Calculated properties

Calculations on LiBa2Bi3 [#107] (wavelength: 1064, thickness: 10) with GGA-PBE yield a minimum principal-axis plasma energy ħω_p,min of 0.42 eV, a reflectance R at λ = 1064 nm of 72 %, a negative of the ratio of the real to the imaginary part of the permittivity at 1064 nm of 2.60, a lightness index L* of 66, a colour coordinate a* of 2 and a b* color value (+ yellow, − blue) of -13.
Calculations on Li2SnBi [#123] (wavelength: 633, thickness: 10) with GGA-PBEsol yield a minimum principal-axis plasma energy ħω_p,min of 6.28 eV, a second-largest principal plasma energy ħω_p as a fraction of the largest of 1, a reflectance R at λ = 633 nm of 86 %, a negative of the ratio of the real to the imaginary part of the permittivity at 633 nm of 6.00, a lightness index L* of 88 and a colour coordinate a* of 7.
Calculations on NbMo5 [#65] (wavelength: 633, thickness: 10) with r2SCAN meta-GGA yield a minimum principal-axis plasma energy ħω_p,min of 6.91 eV, a second-largest principal plasma energy ħω_p as a fraction of the largest of 1, a reflectance R at λ = 633 nm of 62 %, a negative of the ratio of the real to the imaginary part of the permittivity at 633 nm of 0.08, a lightness index L* of 83 and a colour coordinate a* of 0.00.
With GGA-PBEsol, we obtain for ZrNb3Al2C2 [#156] (wavelength: 450, thickness: 10) a minimum principal-axis plasma energy ħω_p,min of 2.24 eV, a reflectance R at λ = 450 nm of 48 %, a negative of the ratio of the real to the imaginary part of the permittivity at 450 nm of 0.00, a lightness index L* of 74, a colour coordinate a* of 0.00 and a b* color value (+ yellow, − blue) of -1.
With r2SCAN+rVV10, we obtain for Tl3Te4Br [#123] a minimum principal-axis plasma energy ħω_p,min of 0.11 eV, a total solar absorptance of a smooth, flat surface of 36 %, a negative of the ratio of the real to the imaginary part of the permittivity at 633 nm of 1.75, a reflectance R at λ = 633 nm of 70 % and a reflectivity difference ΔR between polarisations at λ = 633 nm of 60 points.
With GGA-PBEsol, we obtain for Sr2ThS3 [#12] (wavelength: 633, thickness: 200) a minimum principal-axis plasma energy ħω_p,min of 3.50 eV, a second-largest principal plasma energy ħω_p as a fraction of the largest of 0.99, a reflectance R at λ = 633 nm of 14 %, a negative of the ratio of the real to the imaginary part of the permittivity at 633 nm of 0.00, a lightness index L* of 42 and a colour coordinate a* of -5.
With r2SCAN meta-GGA, we obtain for KHg2 [Imma] a minimum principal-axis plasma energy ħω_p,min of 3.85 eV, a total solar absorptance of a smooth, flat surface of 50 %, a negative of the ratio of the real to the imaginary part of the permittivity at 555 nm of 0.00, a reflectance R at λ = 555 nm of 22 %, a visible light transmission (VLT) at 10 nm film thickness of 57 % and a reflectivity difference ΔR between polarisations at λ = 555 nm of 30 points.
Calculations on Dy5S6 [#12] with r2SCAN meta-GGA yield a minimum principal-axis plasma energy ħω_p,min of 4.05 eV, a total solar absorptance of a smooth, flat surface of 46 %, a visible light transmission (VLT) at 200 nm film thickness of 7 % and a second-largest principal plasma energy ħω_p as a fraction of the largest of 0.88.
Calculations on Ta2AlC MAX phase (wavelength: 633, thickness: 10) with r2SCAN+rVV10 yield a minimum principal-axis plasma energy ħω_p,min of 2.48 eV, a reflectance R at λ = 633 nm of 48 %, a negative of the ratio of the real to the imaginary part of the permittivity at 633 nm of 0.00, a lightness index L* of 73, a colour coordinate a* of 3 and a b* color value (+ yellow, − blue) of 4.
With r2SCAN meta-GGA, we obtain for MgCuSn [#129] a minimum principal-axis plasma energy ħω_p,min of 4.86 eV, a total solar absorptance of a smooth, flat surface of 39 %, a negative of the ratio of the real to the imaginary part of the permittivity at 633 nm of 0.00 and a reflectance R at λ = 633 nm of 29 %.
With GGA-PBE, we obtain for Li2Ba3Ag2Au2 [#139] (wavelength: 530, thickness: 10) a minimum principal-axis plasma energy ħω_p,min of 3.54 eV.
Calculations on Hf2NCl2 [#166] (wavelength: 633, thickness: 10) with r2SCAN meta-GGA yield a minimum principal-axis plasma energy ħω_p,min of 0.61 eV, a reflectance R at λ = 633 nm of 54 %, a negative of the ratio of the real to the imaginary part of the permittivity at 633 nm of 0.09, a lightness index L* of 74, a colour coordinate a* of 2 and a b* color value (+ yellow, − blue) of 10.
With GGA-PBE, we obtain for LiMgGa [#189] (wavelength: 250, thickness: 10) a minimum principal-axis plasma energy ħω_p,min of 4.29 eV, a reflectance R at λ = 250 nm of 73 %, a negative of the ratio of the real to the imaginary part of the permittivity at 250 nm of 2.10, a lightness index L* of 89, a colour coordinate a* of -1 and a b* color value (+ yellow, − blue) of -2.
Calculations on CaAuIn [F-43m] (wavelength: 633, thickness: 10) with GGA-PBE yield a minimum principal-axis plasma energy ħω_p,min of 4.90 eV, a reflectance R at λ = 633 nm of 63 %, a negative of the ratio of the real to the imaginary part of the permittivity at 633 nm of 0.79, a lightness index L* of 80, a colour coordinate a* of 2 and a b* color value (+ yellow, − blue) of 13.
With r2SCAN meta-GGA, we obtain for Nb6PdSn [#200] (wavelength: 633, thickness: 10) a minimum principal-axis plasma energy ħω_p,min of 3.51 eV, a reflectance R at λ = 633 nm of 66 %, a negative of the ratio of the real to the imaginary part of the permittivity at 633 nm of 0.21, a lightness index L* of 85, a colour coordinate a* of -1 and a b* color value (+ yellow, − blue) of 5.
With r2SCAN meta-GGA, we obtain for ordered Ta0.5Nb0.5S3 [#6] (wavelength: 633, thickness: 10) a minimum principal-axis plasma energy ħω_p,min of 0.84 eV, a spectral width of the transparent region above the lowest plasmon frequency of 0.00 eV, a reflectance R at λ = 633 nm of 29 %, a negative of the ratio of the real to the imaginary part of the permittivity at 633 nm of 0.00, a lightness index L* of 55 and a colour coordinate a* of 11.
With r2SCAN meta-GGA, we obtain for CaTe3 [#229] a minimum principal-axis plasma energy ħω_p,min of 7.39 eV, a total solar absorptance of a smooth, flat surface of 14 %, a negative of the ratio of the real to the imaginary part of the permittivity at 633 nm of 10.54, a reflectance R at λ = 633 nm of 95 % and a visible light transmission (VLT) at 10 nm film thickness of 80 %.
With GGA-PBEsol, we obtain for ordered Sr0.5Ca0.5Hg [#225] (wavelength: 633, thickness: 10) a minimum principal-axis plasma energy ħω_p,min of 5.41 eV, a spectral width of the transparent region above the lowest plasmon frequency of 0.00 eV, a reflectance R at λ = 633 nm of 67 %, a negative of the ratio of the real to the imaginary part of the permittivity at 633 nm of 0.95, a lightness index L* of 85 and a colour coordinate a* of -1.
Calculations on TlSb [#225] (wavelength: 633, thickness: 10) with r2SCAN meta-GGA yield a minimum principal-axis plasma energy ħω_p,min of 8.68 eV, a reflectance R at λ = 633 nm of 88 %, a negative of the ratio of the real to the imaginary part of the permittivity at 633 nm of 2.48, a lightness index L* of 96, a colour coordinate a* of 0.00 and a b* color value (+ yellow, − blue) of -1.
Calculations on CsIr2Bi2 [I4/mmm] (wavelength: 560, thickness: 10) with r2SCAN meta-GGA yield a minimum principal-axis plasma energy ħω_p,min of 1.97 eV, a second-largest principal plasma energy ħω_p as a fraction of the largest of 1, a spectral width of the transparent region above the lowest plasmon frequency of 0.00 eV, a reflectance R at λ = 560 nm of 43 %, a negative of the ratio of the real to the imaginary part of the permittivity at 560 nm of 0.00 and a lightness index L* of 70.
With r2SCAN+rVV10, we obtain for CaY2Te3 [#12] a minimum principal-axis plasma energy ħω_p,min of 3.38 eV, a total solar absorptance of a smooth, flat surface of 54 %, a negative of the ratio of the real to the imaginary part of the permittivity at 633 nm of 0.00, a reflectance R at λ = 633 nm of 13 %, a visible light transmission (VLT) at 200 nm film thickness of 7 % and a reflectivity difference ΔR between polarisations at λ = 633 nm of 2 points.
Calculations on Na2Ag2I [R-3m] with r2SCAN+rVV10 yield a minimum principal-axis plasma energy ħω_p,min of 0.58 eV, a total solar absorptance of a smooth, flat surface of 48 %, a negative of the ratio of the real to the imaginary part of the permittivity at 1550 nm of 0.42, a reflectance R at λ = 1550 nm of 52 % and a reflectivity difference ΔR between polarisations at λ = 1550 nm of 49 points.
Calculations on ScTiIr5P2 [#123] (wavelength: 450, thickness: 10) with GGA-PBEsol yield a minimum principal-axis plasma energy ħω_p,min of 2.63 eV, a reflectance R at λ = 450 nm of 62 %, a negative of the ratio of the real to the imaginary part of the permittivity at 450 nm of 0.10, a lightness index L* of 82, a colour coordinate a* of 0.00 and a b* color value (+ yellow, − blue) of 0.00.
With GGA-PBEsol, we obtain for TiIrSn4 [#125] (wavelength: 633, thickness: 10) a minimum principal-axis plasma energy ħω_p,min of 2.76 eV, a second-largest principal plasma energy ħω_p as a fraction of the largest of 1, a reflectance R at λ = 633 nm of 52 %, a negative of the ratio of the real to the imaginary part of the permittivity at 633 nm of 0.00, a lightness index L* of 79 and a colour coordinate a* of -2.